{"formula": "Cd4 Hg1 Mg1 Te6", "sg": "Cm", "case": "phosphorus-on-tellurium substitution (PTe) (site 1 of 6), 1 in 18", "xc": "AM05", "remark": "doubtful: it includes the strain energy of another functional's geometry", "substitutional energy [eV]": 1.47}
{"formula": "C4 Mn1 N6", "sg": "P4_2/mnm", "case": "boron-on-carbon substitution (BC), 6.25% B", "xc": "HSE", "remark": "not the ground state", "length of lattice vector a [angstrom]": 7.119, "cell length c [angstrom]": 7.402, "average bond length at the dopant site (2 nearest neighbors) [angstrom]": 1.327, "lattice volume change on a per-atom basis [%]": -1.529}
{"formula": "Pt1 Rh2", "sg": "P-3m1", "case": "iridium-on-platinum substitution (IrPt), 1 in 9", "xc": "r²SCAN", "length of lattice vector a [angstrom]": 2.719, "cell length c [angstrom]": 6.665, "average bond length at the dopant site (12 nearest neighbors) [angstrom]": 2.719, "lattice volume change on a per-atom basis [%]": -0.320}
{"formula": "SbP", "sg": "R3m", "case": "sheet, 3 layers", "xc": "rVV10", "remark": "doubtful", "work function Φ [eV]": 3.97}
{"formula": "As1 C1 N1 Ti3", "sg": "P-3m1", "case": "sulfur-on-nitrogen substitution (SN), 1 in 8", "xc": "GGA-PBEsol", "DOS within ~0.4 eV of EF [states/eV per atom]": 0.430}
{"formula": "Co2 Ga1 Ir2 Ti2 Zn1", "sg": "P-4m2", "case": "magnesium-on-titanium substitution (MgTi) (site 2 of 2), 1 in 8", "xc": "PBEsol+DMFT", "maximum long-time d-shell magnetic moment in the paramagnetic phase [μ_B]": 0.316, "largest instantaneous d-electron local moment [μ_B]": 1.560}
{"formula": "vacancy-ordered double perovskite Rb2PtCl6", "xc": "r²SCAN", "calculated largest eigenvalue gap in the neighborhood of the Fermi level [eV]": 2.141, "calculated energy of the lowest unoccupied state relative to the highest occupied state [eV]": 2.141}
{"formula": "Be2 Mg1 P2", "sg": "P-3m1", "case": "neutral phosphorus vacancy (VP), 45-atom cell", "xc": "r²SCAN", "mean radial shift ⟨Δr⟩ of the defect's first neighbours (negative if inward) [angstrom]": 0.003, "maximum host-atom displacement [angstrom]": 0.137}
{"formula": "hexagonal MgB2", "case": "ruthenium-on-magnesium substitution (RuMg), 1 in 18", "xc": "r²SCAN", "DOS within ~0.4 eV of EF [states/eV per atom]": 0.215}
{"formula": "Co3 Fe2 Ga1", "sg": "C2/m", "xc": "r²SCAN", "DOS within ~0.4 eV of EF [states/eV per atom]": 0.547, "spin polarisation near the Fermi level [%]": -48.79, "highest spin moment of any atom [μ_B]": 2.909}
{"formula": "Co1 Ni4(110) slab", "sg": "I4/m", "case": "11.6 Å film", "xc": "HSE", "DOS within ~0.2 eV of EF [states/eV per atom]": 0.229, "spin polarisation near the Fermi level [%]": -18.00, "highest spin moment of any atom [μ_B]": 2.143}
{"formula": "Cu5 Ni6 Ta1(001) slab", "sg": "P2/m", "case": "18.4 Å film", "xc": "HSEsol", "remark": "doubtful: it includes the strain energy of another functional's geometry", "surface energy [J/m^2]": 1.81}
{"formula": "Fe3 V1", "sg": "Fmmm", "xc": "MS-B86bl", "remark": "doubtful", "magnetic moment per atom [Bohr magnetons per atom]": 1.43}
{"formula": "Ca6 Fe1 N5", "sg": "P6_3/mcm", "case": "neutral interstitial nitrogen (N_i), 24-atom cell", "xc": "GGA-PBEsol", "DOS within ~0.4 eV of EF [states/eV per atom]": 0.300, "spin polarisation near the Fermi level [%]": -15.12, "cell spin magnetic moment [μ_B]": 4.049, "highest spin moment of any atom [μ_B]": 1.629}
{"formula": "BaSrAgB2S6", "sg": "Cm", "xc": "GGA-PBEsol", "remark": "doubtful: the cell and its end members may not have kept one structure", "formation energy referenced to the C2/m phases of Ba2AgB2S6 and Sr2AgB2S6 [meV atom⁻¹]": 1.780}
{"formula": "Ni1 Ru2 Sc3 Sn3", "sg": "P-62m", "xc": "PET-OMat-S (machine-learned potential)", "atomic volume [Å^3/atom]": 18.5}
{"formula": "Fe5Co4", "sg": "I4/mmm", "case": "(110) surface, 11.9 Å film", "xc": "EAM (force field)", "surface energy [J/m^2]": 1.69}
{"formula": "Ru2CoAl3", "sg": "P-3m1", "xc": "GGA-PBEsol", "DOS within ~0.4 eV of EF [states/eV per atom]": 0.732}
{"formula": "Cu1 Mg5", "case": "film, in (10-10) orientation,, about 9 Å thick ({11-20} on the underlying hexagonal axes), with Ag for the outermost Mg", "xc": "optB88-vdW", "DOS within ~0.2 eV of EF [states/eV per atom]": 0.352}
{"formula": "Cu1 Mg3 Pt1 Y3 Zn1", "sg": "P3", "case": "neutral yttrium vacancy (VY), 27-atom cell, from the pure elements", "xc": "OFR2", "remark": "doubtful: it includes the strain energy of another functional's geometry", "defect formation energy [eV]": 2.89}
{"formula": "C14 TiZn2", "xc": "r²SCAN", "DOS within ~0.4 eV of EF [states/eV per atom]": 0.432, "spin polarisation near the Fermi level [%]": -3.01, "highest spin moment of any atom [μ_B]": 1.212}
{"formula": "In2 Mg1 Se4(101) slab", "sg": "I-42m", "case": "20.7 Å film", "xc": "HSE", "CBM depth below vacuum [eV]": 4.74}
{"formula": "Au2Ag2GaSn7", "sg": "Cm", "case": "close pair", "xc": "SevenNet-0 (machine-learned potential)", "remark": "doubtful", "E_int of the pair (< 0 for attraction) [eV]": -0.019}
{"formula": "HfTa2Nb2", "sg": "R-3m", "xc": "HSEsol", "DOS within ~0.4 eV of EF [states/eV per atom]": 1.098}
{"formula": "La1 S1 Se1 Tl1(11-20) slab", "sg": "R3m", "case": "10.7 Å film", "xc": "N12-SX", "CBM depth below vacuum [eV]": 2.17}
{"formula": "C5 Ta4 Zr1", "sg": "I4/mmm", "xc": "HSEsol", "DOS within ~0.4 eV of EF [states/eV per atom]": 0.245}
{"formula": "Co8In", "sg": "I4/mmm", "case": "(001) surface, 5.3 Å film", "xc": "GGA-PBEsol", "work function Φ [eV]": 4.63}
{"formula": "B3 Ru2", "sg": "P6_3/mmc", "case": "osmium-on-ruthenium substitution (OsRu), 1 in 16", "xc": "HISS+SOC", "DOS within ~0.4 eV of EF [states/eV per atom]": 0.145}
{"formula": "Al4 Ca1 O10 Sr3", "sg": "P1", "xc": "GGA-PBEsol", "atomic volume [Å^3/atom]": 12.1}
{"formula": "Co1 Fe2", "case": "film, in (001) orientation,, about 12 Å thick ({110} on the underlying cubic axes), with Ru for the outermost Fe", "xc": "GGA-PBEsol", "average distance from each atom to its closest neighbor [angstrom]": 2.409, "thickness t measured between outermost atomic centres [angstrom]": 10.15, "nearest-neighbour distance from a substitution site to the rest of the slab [angstrom]": 2.540}
{"formula": "Co1 F6 Li2 Mg1", "sg": "R3", "case": "lead-on-lithium substitution (PbLi) (6-fold site), 1 in 8", "xc": "GGA-PBEsol", "substitutional energy [eV]": 3.93}
{"formula": "MnAsSeS3", "sg": "P-1", "xc": "r²SCAN+rVV10", "formation energy from the elements [eV atom⁻¹]": -0.44}